DFT results

With GGA-PBE, we obtain for Hf₄Y₂O₁₁ [P-1, no. 2] a formation enthalpy of -3.5 eV/atom.
With r²SCAN, we obtain for Au₅Ho₃Sb₄ [P-43m, no. 215] a formation enthalpy of -0.6 eV/atom.
With r²SCAN, we obtain for RbPS₃ [R3m, no. 160] a formation enthalpy of -0.8 eV/atom.
With r²SCAN+U, we obtain for VFeCu₂O₄ [P2₁/m, no. 11] a formation enthalpy of -1.5 eV/atom.
Calculations on V₃MgO₄ [R-3m, no. 166] with r²SCAN+U yield a formation enthalpy of -2.3 eV/atom.
With GGA-PBE, we obtain for OsLaBr [P-3m1, no. 164] a formation enthalpy of -1.0 eV/atom.
With r²SCAN, we obtain for CrF₂ [P-1, no. 2] a formation enthalpy of -2.7 eV/atom. Experimentally, CrF2 (P21/c) has a formation enthalpy of -2.616 eV/atom (single crystal, 298 K).
Calculations on EuZnSn [P63mc] with r²SCAN+rVV10 yield a formation enthalpy of -0.7 eV/atom.